According to RPBE, the Σ = 5 (310) symmetric tilt boundary about [001] in fcc copper decorated with substitutional ruthenium (1 Ru/(0.20 nm² GB), tension ⊥ GB, T = 0 K, fixed lateral cell, 40-site bicrystal, min. width 3.6 Å, GB–GB distance 12 Å, ε vs. clean bicrystal length, tension > 0) (remark: not fully relaxed) has a normal stress (at 18% strain) of 9.4 GPa and a normal stress (at 21% strain) of 8.8 GPa.